Computed values

compound; symmetry; functional; volume [Å³ per atom]
GaCuZr; #194; r²SCAN+SOC; 16.5